Computed values

Compound	Space group	Case	Theory	Remark	Result
Al2AsP	P3m1	4 + 4 superlattice	r2SCAN	-	volume 21.7 Å³ per atom
La2Te2BrCl	Pmc21	1 + 1 superlattice	PBE	-	mean electron effective mass 0.56 electron masses
PdBrCl	R-3m	4 + 4 superlattice	rev-vdW-DF2	-	density 5.465 g/cm³; mean distance to the nearest neighbour 2.585 Å; lattice constant a 3.758 Å; lattice constant c 66.13 Å; mean distance from Br to its 3 nearest neighbours 2.641 Å; mean distance from Cl to its 3 nearest neighbours 2.533 Å
Ge2 Si1 Ti1	P-4m2, no. 115	2 + 2 superlattice	PBE	-	density of states within about 0.4 eV of the Fermi level 0.459 states/eV per atom
ZnSnO2	P4mm	1 + 1 superlattice	LDA	doubtful: it includes the strain energy of another functional's geometry	formation energy -1.33 eV per atom
Bi2Se2Te	-	sheet, two layers, parallel, Se over Se	LDA	-	electron affinity 5.06 eV
ordered Sn0.5Ge0.5	R-3m, no. 166	-	PBE	-	density of states within about 0.4 eV of the Fermi level 0.207 states/eV per atom
Ga1 In3 S1 Se1 Te2	P3m1, no. 156	3 + 3 superlattice	rev-vdW-DF2	-	formation energy -0.37 eV per atom
Mo1 S2 Se1 Te1 V1	P3m1, no. 156	1 + 1 superlattice	LAK	-	density of states within about 0.4 eV of the Fermi level 0.250 states/eV per atom; spin polarisation near the Fermi level -25.21 %; largest spin moment on one atom 1.028 μB
TiNbRu4Al2	P4/mmm	2 + 2 superlattice	revPBE	doubtful: the k-mesh, or the interpolation on it, may be too coarse	density of states within about 0.4 eV of the Fermi level 0.441 states/eV per atom
Te2 Zr1	-	isolated sheet, two layers, turned 180°, Te over a deeper Te	PBE+D3(BJ)	-	lattice constant a 3.879 Å; mean distance to the nearest neighbour 2.894 Å; height between the outermost atoms 10.45 Å; spacing of the two layers' centres 6.775 Å
Co1 Fe6 Mn1	Amm2, no. 38	-	SevenNet-l3i5 (machine-learned potential)	-	bulk modulus 218 GPa
As1 Nb1 P1 Ta1	Imm2, no. 44	-	PET-OMAD-S (machine-learned potential)	-	volume 16.3 Å³ per atom
BiSbTe3	-	sheet, two layers, turned 180°, Te over a deeper Te	MACE-MPA-0+D3(BJ) (machine-learned potential)	-	binding energy of the two layers 0.468 J/m²
antifluorite Rb2Se	Fm-3m	-	r2SCAN	-	formation energy -1.27 eV per atom
Al2 In4 N1 P1 Sb4	P-4m2, no. 115	1 + 1 superlattice	LDA	-	formation energy -0.03 eV per atom